Crystal & Symmetry & Theory & Optical anisotropy Δn (589 nm) & Index of refraction n for 589 nm light & Computed absorption onset relative to the band gap [eV] & experiment \\
\hline
Y3HgInCl12 & C2/m & an independent-particle absorption spectrum (r2SCAN+rVV10, shifted to HSE06's gap) & 0.162 & 2.08 & 0.27 & - \\
rhombohedral Mg2P2Se6 & R-3 & an independent-particle absorption spectrum (r2SCAN, shifted to HSE06's gap) & 0.441 & 2.59 & 0.48 & - \\
orthorhombic tantalum(V) nitride & - & an independent-particle absorption spectrum (r2SCAN, shifted to HSE06's gap) & 0.174 & 3.21 & 0.22 & - \\
Hg3BO3 & R-3c & an independent-particle absorption spectrum (r2SCAN, shifted to HSE06's gap) & 0.444 & 2.27 & 0.22 & - \\
monoclinic Sn5O2(PO4)2 & C2 & an independent-particle absorption spectrum (r2SCAN, shifted to HSE06's gap) & 0.146 & 2.17 & 0.76 & - \\
monoclinic MgAsS3 & C2/m & an independent-particle absorption spectrum (r2SCAN, shifted to HSE06's gap) & 0.367 & 2.48 & 0.24 & - \\
orthorhombic CsBr4Cl & Cmcm & an independent-particle absorption spectrum (r2SCAN+rVV10, shifted to HSE06's gap) & 0.913 & 2.20 & 0.42 & - \\
rhombohedral Cs2Re2S5 & R-3c & an independent-particle absorption spectrum (r2SCAN+rVV10, shifted to HSE06's gap) & 0.078 & 2.71 & 0.11 & - \\
foordite (tin niobate) & - & an independent-particle absorption spectrum (r2SCAN, shifted to HSE06's gap) & 0.331 & 2.62 & 0.13 & - \\
Ga3SbTe2 & P3m1 & an independent-particle absorption spectrum (r2SCAN+rVV10, shifted to HSE06's gap) & 0.292 & 3.88 & 0.17 & - \\
orthorhombic GaTeI & Pmn21 & an independent-particle absorption spectrum (r2SCAN+rVV10, shifted to HSE06's gap) & 0.142 & 2.85 & 0.31 & - \\
tetragonal Li2BaGeSe4 & I-42m & an independent-particle absorption spectrum (r2SCAN+rVV10, shifted to HSE06's gap) & 0.035 & 2.45 & 1.11 & - \\
monoclinic Li4(I2)(TeO3)2 & P21/c & an independent-particle absorption spectrum (r2SCAN+rVV10, shifted to HSE06's gap) & 1.183 & 2.46 & 0.04 & - \\
monoclinic Sn3F8 (tritin octafluoride) & C2/m & an independent-particle absorption spectrum (r2SCAN, shifted to HSE06's gap) & 0.048 & 1.70 & 0.23 & - \\
cubic BaSrTi2O6 (BST50) & Fm-3m & an independent-particle absorption spectrum (r2SCAN, shifted to HSE06's gap) & 0.000 & 2.37 & 0.23 & Ba0.5Sr0.5TiO3 (alloy, Pm-3m): refractive index = 2.45 (film, at 470 nm, 298 K) \\
cubic ZrOS (zirconium oxysulfide) & P213 & an independent-particle absorption spectrum (r2SCAN, shifted to HSE06's gap) & 0.000 & 2.68 & 0.70 & - \\
trigonal Rb6(TeO3)TeF2 & P3m1 & an independent-particle absorption spectrum (r2SCAN, shifted to HSE06's gap) & 0.072 & 1.87 & 0.00 & - \\
rock-salt BaS & Fm-3m & an independent-particle absorption spectrum (r2SCAN+rVV10, shifted to HSE06's gap) & 0.000 & 2.19 & 0.13 & refractive index = 2.155 (at 589 nm, 298 K) \\
monoclinic Y4CdCl12 & C2/m & an independent-particle absorption spectrum (r2SCAN+rVV10, shifted to HSE06's gap) & 1.004 & 2.65 & 0.88 & - \\
trigonal InTe (indium monotelluride) & P-3m1 & an independent-particle absorption spectrum (r2SCAN+rVV10, shifted to HSE06's gap) & 0.510 & 3.74 & 0.26 & - \\